{"compound": "HfN", "space_group": "Fm-3m, No. 225", "system": "Au impurity, rich limits set by the pure elements or spontaneous vacancies, ignoring other compounds", "method": "optB86b-vdW on r2SCAN geometries", "remark": "the same calculation in r2SCAN missed its lab check", "equilibrium activation energy of diffusion by Hf vacancies, from its most stable site (Hf-rich) [eV]": 6.09, "equilibrium activation energy of diffusion by N vacancies, from its most stable site (Hf-rich) [eV]": 3.26, "equilibrium activation energy of diffusion by Hf vacancies, from its most stable site (N-rich) [eV]": 3.18, "equilibrium activation energy of diffusion by N vacancies, from its most stable site (N-rich) [eV]": 6.99}